{"formula": "Nb8CuNi3", "sg": "C2/m", "xc": "DFT-HSE06", "theoretical band gap Eg [eV]": 0.00}
{"formula": "Sn6SSe3Te2", "sg": "No. 156", "case": "in the Ge6SSe3Te2 lattice", "xc": "DFT-r2SCAN", "theoretical band gap Eg [eV]": 0.00}
{"formula": "lead magnesium chloride PbMg2Cl6", "sg": "No. 162", "xc": "DFT-HSE06", "theoretical band gap Eg [eV]": 5.26}
{"formula": "AgCdSbS4", "sg": "I-4", "case": "on the lattice of AgCdPS4", "xc": "RS-DDH", "theoretical band gap Eg [eV]": 2.13}
{"formula": "Hg2ZnSTe2", "sg": "I-4m2", "xc": "DFT-HSE06", "theoretical band gap Eg [eV]": 0.63}
{"formula": "C6N4", "sg": "P21/c", "case": "-0.8% biaxial strain in the (010) plane", "xc": "DFT (LDA)", "theoretical band gap Eg [eV]": 2.00}
{"formula": "magnesium zinc tin arsenide MgZnSn2As4", "sg": "No. 42", "xc": "r2SCAN0", "theoretical band gap Eg [eV]": 1.42}
{"formula": "intermetallic Mo3Co4Ni5", "sg": "No. 123", "case": "in the Fe3Co4Ni5 lattice", "xc": "LAK", "theoretical band gap Eg [eV]": 0.00}